DFT results

Within r2SCAN, cubic lithium zinc antimonide (temperature: 300, grain: 50) is found to have a share of the lattice thermal conductivity in r2SCAN at 300 K that is left in grains of 50 nm of 62 %.